H interstitial in low-density amorphous InGaZnO4 (4.75 g/cm³), 168-atom sample no. 3, Fermi level at the conduction band minimum, against ½H2 | HISS (remark: a learned potential made the glass; the activation energy is too high, to judge by measurements) | formation plus migration energy for long-range diffusion, from the lowest-energy site, charge state +1 0.82 eV
a-In-Sn-Zn-O (In:Sn:Zn = 4:1:1) containing an H_i defect, 150-atom sample no. 2, Fermi level at the conduction band minimum, against ½H2 | r²SCAN (remark: a learned potential made the glass; the activation energy is too high, to judge by measurements on In-Ga-Zn oxides) | formation plus migration energy for long-range diffusion, from the lowest-energy site, charge state +1 -0.52 eV
interstitial H in amorphous In-Sn-Zn oxide (In:Sn:Zn = 1:1:1), 150-atom sample no. 1, Fermi level at the conduction band minimum, against ½H2 | HISS (remark: a learned potential made the glass; the activation energy is too high, to judge by measurements on In-Ga-Zn oxides) | formation plus migration energy for long-range diffusion, from the lowest-energy site, charge state +1 0.42 eV